Simulation summary

## Rb4HCl2Br in P2/m
HISS results
calculated maximum gap around the Fermi energy: 4.914 eV
calculated electronic gap between occupied and empty levels: 4.914 eV

## Sn4Ge5Si7 in Cm, C substituting for Si (site 1 of 7), 1 in 14
HSE06 results
D(E) averaged from about 0.4 eV below to about 0.4 eV above E_F: 0.038 states/eV per atom

## Pt4NiCu5 in C2/m
PBEsol results
D(E) averaged from about 0.2 eV below to about 0.2 eV above E_F: 0.945 states/eV per atom
spin polarization near the Fermi level: -13.06 %
Voigt–Reuss–Hill shear modulus: 66.80 GPa
polycrystalline Young's modulus (Hill): 181.9 GPa
maximum atom-resolved spin moment: 0.314 μB
Hill-averaged Poisson ratio: 0.362

## MnRuBi2P2 in Pm
MACE-MPA-0 (machine-learned potential) results
Voigt–Reuss–Hill shear modulus: 31.47 GPa
polycrystalline Young's modulus (Hill): 76.27 GPa
max. Γ phonon freq. (computed cell): 250.9 cm^-1
mixing energy relative to MnRuP4 and MnRuBi4 in the P2/m structure: 81.71 meV atom⁻¹
Hill-averaged Poisson ratio: 0.212
longitudinal acoustic velocity (polycrystalline average): 3.129 km/s